{"formula": "InGaAl3Sb5", "sg": "R3m", "xc": "PBEsol", "G_VRH [GPa]": 27.45, "Hill-averaged Young's modulus [GPa]": 69.76, "second-order elastic constant C11 [GPa]": 91.52, "second-order elastic constant C12 [GPa]": 32.08, "second-order elastic constant C13 [GPa]": 27.58, "second-order elastic constant C33 [GPa]": 99.00}
{"formula": "HgMn3STe3", "sg": "C2", "xc": "PBEsol+U", "magnetization M [Bohr magnetons per atom]": 0.00}
{"formula": "Ca3Ag2Zn2P4", "sg": "P-3m1", "xc": "mBEEF", "remark": "doubtful: it includes the strain energy of another functional's geometry", "enthalpy of formation [eV per atom]": -0.77}
{"formula": "GdTaO4", "sg": "P2/c", "xc": "optB86b-vdW+U", "largest atomic spin magnetic moment [μ_B]": 6.841}
{"formula": "Sr3Ca3PbS8", "sg": "R-3m", "xc": "r2SCAN+rVV10", "calculated band gap [eV]": 0.52}
{"formula": "Ti", "sg": "P6/mmm", "case": "+1.2% uniaxial strain along [1-100]", "xc": "SG4", "remark": "doubtful: the average over energy may be far from the value at the Fermi level itself, and can even change the other way", "D(E) averaged from about 0.2 eV below to about 0.2 eV above E_F [states/eV per atom]": 0.980}
{"formula": "GaP", "measured": "smallest direct gap 2.78 eV (298 K, at zone centre)", "xc": "HSE06", "calculated smallest direct gap [eV]": 2.874}
{"formula": "PNO", "sg": "I212121", "case": "-1% biaxial strain in the (010) plane", "xc": "PBEsol", "remark": "without LO-TO splitting", "highest phonon wavenumber at q = 0 (without LO–TO splitting) [1/cm]": 1248}